DFT results

When CoNiAs [P6̄2m] is calculated with DFT (PBEsol), the DOS within ~0.4 eV of E_F is 0.859 states/eV per atom.
We ran PBEsol+D3(BJ) on Al₄PAs₂Sb(100) surface [I4̄2m] (d_slab = 8.6 Å) and found that its ionization energy is 4.9 eV.
When the (110) surface of WMoAl2 [P4mm] (11.4 Å film) is calculated with HSE03+SOC, the DOS within ~0.2 eV of E_F is 0.376 states/eV per atom.
When a neutral silicon-on-tin antisite defect in Zr₅Sn₃Si [P6₃/mcm] (supercell of 36 atoms) is calculated with HSE06 hybrid DFT, the DOS within ~0.4 eV of E_F is 0.455 states/eV per atom.
We ran r2SCAN meta-GGA on an isolated sheet of PtTeSe₄ and found that its electron affinity is 4.6 eV.
When Ba₂SrSn₂Sb₄ [C2/m] is calculated with r2SCAN meta-GGA, the shortest interatomic distance is 2.963 angstrom.
When LaMnAl11 [P-1] is calculated with DFT (PBEsol), the DOS within ~0.4 eV of E_F is 0.479 states/eV per atom.
In the lab, undoped YVO4 (I41/amd) shows a band gap of 3.7 eV (phosphor host, Eu activated). We ran r2SCAN meta-GGA on a substitutional hydrogen impurity at the oxygen site in wakefieldite (yttrium orthovanadate) (1-in-24 replacement) and found that its computed largest gap near E_F is 2.963 eV and its computed E_gap (HOMO-LUMO) is 0.202 eV.
When a substitutional sulfur impurity at the phosphorus site in Rh₃P₂ [C222] (1-in-12 replacement) is calculated with r2SCAN+D3(BJ), the DOS within ~0.4 eV of E_F is 0.463 states/eV per atom.
We ran r2SCAN+SOC on ZrTa₂Nb₃ [P4/mmm] and found that its DOS within ~0.2 eV of E_F is 1.472 states/eV per atom.
We ran r2SCAN meta-GGA on the (11-20) surface of Sc2InSe [R-3m] (3.6 Å film) and found that its DOS within ~0.2 eV of E_F is 0.910 states/eV per atom.
We ran HSE06 hybrid DFT on a substitutional silicon impurity at the germanium site in Cu₂GeO₃ [Cc] (with 16.7% silicon) and found that its cell length a is 5.709 angstrom, its unit-cell edge length b is 10.54 angstrom, its c lattice constant is 5.354 angstrom, its average of the 4 shortest interatomic distances from the doping site is 1.641 angstrom and its relative change in mean atomic volume is -1.326 %.
When Nb₂Mo₇W₅ [Pm] is calculated with r2SCAN meta-GGA, the density is 13.12 g/cm3, the mean nearest-neighbour (NN) spacing is 2.727 angstrom, the cell length a is 6.920 angstrom, the unit-cell edge length b is 4.495 angstrom, the c lattice constant is 7.788 angstrom and the lattice angle β of the conventional cell is 111.9 deg.
When a (110) slab of Ta₂WCu (~9 Å thick, outermost Cu replaced by Pt) is calculated with HISS, the WF is 5.1 eV.
When a neutral calcium-site vacancy in CaPtP [P3̄m1] (relative to the pure elements, supercell of 54 atoms) is calculated with PET-OMat-S (machine-learned potential), the ΔE_f is 3.9 eV.
We ran DFT (PBEsol) on NiRhF₆ [P312] (remark: doubtful: the smearing may have much effect on the result) and found that its total magnetic moment per atom is 0.4 μ_B/atom.